Formula & Space group & System & Theory & Theoretical band gap [eV] \\
\hline
NaLuPo2 & R-3m & +0.8% uniaxial strain along [11-20] & DD-PBE0 & 1.69 \\
cubic K$_2$RuBr$_6$ & Fm-3m, no. 225 & - & DFT (LDA) & 0.00 \\